DFT results

wurtzite aluminum nitride, Hf_Al–Sc_Al pair, charge 0, spin 1/2, about C1 symmetry, nucleus: Al with 4 N at 1.88 to 1.89 Å, 5.4 Å from the atom with the most spin
functional: r2SCAN on HSE06 geometries
²⁷Al CQ: 1.67 MHz
Voronoi atomic spin population ρ: 0.005 electrons

alpha-Al2O3 (R-3c), Sc on Al's site, charge +1, spin 1/2, about C1 symmetry, nucleus: Al with 6 O at 1.82 to 2.01 Å, 2.01 Å from the atom with the most spin
functional: r2SCAN on HSE06 geometries
²⁷Al CQ: 3.57 MHz
Voronoi atomic spin population ρ: -0.005 electrons